formula; case; method; remark; Ga 1s binding energy shift in the initial-state approximation, relative to the Ga mean in the pristine film [eV]; initial-state Ga 1s core-level binding energy shift relative to the same atom in the defect-free structure [eV]
a-InGaZnO4 cooled at a rate of 3 × 10¹² K/s; "Ga atom (bonded to 5 O; 3.82 Å from the defect) at interstitial H (charge +1; as a hydroxyl; nearest metals Zn at 2.3 Å, In at 2.7 Å, In at 2.7 Å, In at 2.8 Å and Zn at 3.0 Å)"; r2SCAN; "not checked against measurements; a learned potential made the glass; without the cell's charged background, about 0.2 eV higher per unit of positive charge; with the core hole its sign may differ"; 0.39; -0.01